First-principles data

single Pd atom on unsupported 1H-phase TaS2 monolayer with one Ta atom removed was studied in RPBE on rev-vdW-DF2 geometries (remark: not checked against measurements; a trap on the path costs more to leave; leaving the opening costs more), where its barrier to pass through the sheet from where it lands equals 0.17 eV. Within r²SCAN, a nearest-neighbor Si_Hf–Ta_Hf pair in baddeleyite-type hafnium(IV) oxide (charge +1, C1 symmetry, local vibrational mode: the highest of 2, mainly a stretch of O-Si) (remark: its lab check passed, but had no case like this) is found to have a harmonic wavenumber of 947 cm-1, a harmonic wavenumber (³⁰Si in place of ²⁸Si at the defect's Si) of 942 cm-1 and a harmonic wavenumber (¹⁸O in place of ¹⁶O at an O 1.64 Å from the defect's Si) of 909 cm-1. The reaction Mo(CO)6 → Mo(CO)6* (between the inhibitors) at a full inhibitor layer of (dimethylamino)trimethylsilane (bound by SiMe3(NMe2) → SiC5H14N* + ½ H2; 2.0 per nm²) on bare Mo(110) (1.54 nm² cell, gas at 10 Pa) was studied in transition-state theory on optB88-vdW//r2SCAN+rVV10 (remark: not checked against measurements; from a constrained structure, not a true saddle; its electronic state is in doubt; the inhibitors move aside, over an unknown barrier; the top may be a constrained point on the way into the layer; with estimated vibrations), where its log10 of the rate constant of the reaction from the adsorbed state in s⁻¹ (250 °C) equals 3.7. Within rev-vdW-DF2, subsurface interstitial P under the Si-terminated MnP-type RhSi(011) surface (axes b < a < c, 1.3 P atoms/nm², most stable site 2.15 to 4.3 Å deep) (remark: a whole plane shifted sideways, so it may depend on the slab's size; metastable, as a structure with a displaced host atom lies lower) is found to have a vibrational frequency of P in the fixed host (lowest of three modes) of 259 cm⁻¹, a vibrational frequency of P in the fixed host (middle of three modes) of 311 cm⁻¹ and a vibrational frequency of P in the fixed host (highest of three modes) of 422 cm⁻¹.